In2Al3P2As3 (space group R3m) by HLE17 -> hole conductivity effective mass (directional harmonic mean) 0.285 m_0
L12 TiAl3 (space group Pm-3m), -0.5% biaxial strain in the (001) plane by HSE03 (remark: without LO-TO splitting) -> highest optical phonon frequency at Γ 358 cm^-1
Ag3TeSe3Br (space group R3m) by DFT-PBEsol -> hole conductivity effective mass (directional harmonic mean) 0.758 m_0, elastic stiffness coefficient c11 57.40 GPa, elastic stiffness coefficient c12 32.67 GPa, elastic stiffness coefficient c13 30.15 GPa, elastic stiffness coefficient c33 46.24 GPa, elastic stiffness coefficient c44 1.64 GPa
CsLi2TeI (space group I4mm) by r2SCAN-L -> electron band mass 0.46 m_0
TiNbCN (space group P4/mmm), on the lattice of ZrNbCN by PBEsol+DMFT -> calculated VBM–CBM gap 0.00 eV
CaPbSSe (space group R3m) by DFT-PBEsol -> ΘD (elastic) 263.8 K
Mg2V3O8 (space group P63mc) by DFT-PBEsol (remark: doubtful: the cells may differ in a second way, such as a distortion that only some of them made, so their differences needn't come from the stated change) -> atomic volume 10.3 Å³ per atom
Ti2MoAl (space group P4/mmm) by DFT-PBEsol (remark: without LO-TO splitting) -> highest optical phonon frequency at Γ 316 cm^-1